Formula & Space group & System & Method & Remark & Calculated direct band gap [eV] \\
\hline
Cs5AgCl4 & I4/mmm & - & DSH & - & 2.583 \\
KAlSe₂ & I4̄2d & - & DSH & - & 4.580 \\
La₂SrSnO₆ & R3̄ & - & HSE06 hybrid DFT & - & 5.885 \\
Cs₂LiTlCl₆ & Fm3̄m & +1.5% equibiaxial strain in (001) & GGA-PBEsol & - & 1.579 \\
Cu₂YGaS₄ & I4̄ & - & HSE06 hybrid DFT & - & 2.687 \\
BaSrCa3Te5 & Cm & - & HSE06 hybrid DFT & - & 2.746 \\
In4AlP4Sb & Imm2 & +0.75% uniaxial strain along [010] & r²SCAN+rVV10 & - & 0.753 \\
Ru₄GeSi₃ & R3 & at a pressure of 4 GPa & HSE06 hybrid DFT & - & 0.815 \\
Ba₂AgAs & R3m & fixed Ba₂AgP cell & SOGGA11-X & - & 2.632 \\
RbAgC₂ & P4/mmm & - & PBE0 & - & 4.548 \\
MgCd₄S₂Se₃ & Imm2 & +3% equibiaxial strain in (001), other strain components zero & r²SCAN0 & doubtful: the k-mesh, or the interpolation on it, may be too coarse & 2.712 \\
BaSrCaAs₂ & Cmc2₁ & - & optB88-vdW & - & 1.213 \\
NaHgInBr₆ & P312 & - & HSE06 hybrid DFT & - & 3.151 \\
Mg₂SeTe & I4̄2d & -1.5% equibiaxial strain in (100) & evGW0@PBEsol & - & 3.640 \\
Li2ScAlO4 & I-42m & - & HSE06 hybrid DFT & - & 6.843 \\
SnPb₂SiO₈ & P2/m & - & PBE0 & - & 2.334 \\